| compound | symmetry | method | remark | result |
|---|---|---|---|---|
| Mg2Sc2Se5 | C2/m | r²SCAN+rVV10 | - | calculated smallest valence-to-conduction band separation at the same k-point 1.86 eV |
| Mn7O8Sr | P2_1 | r²SCAN+U | - | volume per atom 13.9 Å^3/atom |
| AlAs3V2 | Cm | r²SCAN+rVV10 | - | ΔEf -0.39 eV/atom |
| Cs3Sb2Sm | P-43m | hybrid DFT (HSE06) | 4f levels left out | calculated smallest valence-to-conduction band separation at the same k-point 0.51 eV |